When Bi at the Te position (next to 1 Cd and 3 Mg) in Mg3Cd3S4Te2 in P3m1, no. 156 (substituted fraction x = 1/8) is calculated with HSE06 (remark: doubtful: the run may have ended in a false, metastable or unconverged electronic or spin state), the theoretical maximum bandgap in the neighbourhood of the Fermi energy is 0.447 eV, the theoretical HOMO-LUMO gap is 0.000 eV, the M_tot per cell is 0.000 μ_B and the maximum site-projected spin moment is 0.000 μ_B.

When neutral H in an interstitial position in ordered Mg0.5Zn0.5Ga3 in P4/mmm, no. 123 (32-atom supercell) is calculated with LDA+SOC, the electronic density of states near the Fermi level (within about 0.4 eV) is 0.354 states/eV per atom.

We ran r2SCAN on the (100) surface of NiFe in P4/nmm (4.9 Å film) (remark: doubtful: it includes the strain energy of another functional's geometry) and found that its γ_surf is 2.56 J/m^2.

We ran r2SCAN+D4 on Se at the S position in calcium copper sulfide CaCu2S2 in P-3m1, no. 164 (substituted fraction x = 1/18) and found that its theoretical maximum bandgap in the neighbourhood of the Fermi energy is 1.646 eV and its theoretical HOMO-LUMO gap is 1.646 eV.

When a neutral vacant Co site (next to 11 Co and 1 Rh) in RhCo8 intermetallic in I4/mmm, no. 139 (27-atom simulation cell, Rh-rich chemical potentials) is calculated with GAM (remark: doubtful: it includes the strain energy of another functional's geometry), the ΔEf is 2.40 eV.

We ran mTASK on Te substituting for Al in Al2O3 in Pbcn (12.5% Te) and found that its theoretical maximum bandgap in the neighbourhood of the Fermi energy is 1.982 eV and its theoretical HOMO-LUMO gap is 0.640 eV. Measurements on undoped Al2O3 (phase not stated) find a band gap of 8.8 eV.

We ran PET-OMat-S (machine-learned potential) on a neutral vacant Ca site in CaMnIn5 intermetallic in P4/mmm, no. 123 (28 atoms per supercell, pure elements as reference) and found that its ΔEf is 1.77 eV.

When U2S3OCl4 in R3m, no. 160 is calculated with r2SCAN+D3(BJ), the formation energy is -1.58 eV per atom.

When the (11-20) surface of rubidium chromium selenide RbCrSe2 in P-3m1, no. 164 (thickness t = 7.6 Å) is calculated with HSE06, the ionization potential is 3.95 eV.

When the (110) surface of DyHg intermetallic in Pm-3m, no. 221 (thickness t = 5.2 Å) is calculated with LDA (VWN) (remark: doubtful: it includes the strain energy of another functional's geometry), the γ_surf is 1.08 J/m^2.

When TiNb10 intermetallic in C2/m, no. 12 is calculated with HISS, the theoretical electronic band gap is 0.00 eV.

We ran PBEsol on the (0001) surface of A-type Tb2O3 (thickness t = 11.5 Å) and found that its average nearest-neighbor distance ⟨dNN⟩ is 2.273 Å, its extent of the slab's atomic coordinates along the surface normal is 9.883 Å and its min. internuclear distance is 2.203 Å.